Simulation summary

hydroxylated anatase TiO<sub>2</sub>(001) surface (4.7 terminal OH/nm²), surface Ti atom (bonded to 5 O, and to Cl of the adsorbate; 1.6 Å below the adsorbate-free surface's top heavy atom) beside intact adsorbed MoO2Cl2, surface coverage 0.78 nm⁻²; HSE06 ΔSCF on r2SCAN+rVV10 geometries (remark: its lab check passed, but had no case like this; the real surface's full reconstruction is left out; less sure for a transition metal in a compound); Ti 2p3/2 BE shift from the substrate signal: -0.12 eV
(111) face of TiN with NH filling all positions of the missing next nitrogen layer, surface Ti atom (bonded to 3 N, and to 2 F of the adsorbate; 1.0 Å above the adsorbate-free surface's top heavy atom) beside reacted XeF2 (split into Xe (with no bond to the surface) and 2 × F (on Ti)), surface coverage 1.08 nm⁻²; PBEsol ΔSCF on r2SCAN+rVV10 geometries (remark: its lab check passed, but had no case like this; an idealized termination; other products may be lower); Ti 2p3/2 BE shift from the substrate signal: 1.30 eV
bare (001) surface of C54-TiSi<sub>2</sub>, surface Ti atom (bonded to 8 Si, and to Si and Br of the adsorbate; level with the adsorbate-free surface's top heavy atom; one of 2 alike) beside reacted SiBr4 (split into Br2Si (on Si and Ti) and 2 × Br (on Ti)), surface coverage 0.64 nm⁻²; PBEsol ΔSCF on r2SCAN+rVV10 geometries (remark: its lab check passed, but had no case like this; the thin slab distorts; the surface is metastable, as it has a lower form; other products may be lower); Ti 2p3/2 BE shift from the substrate signal: 0.41 eV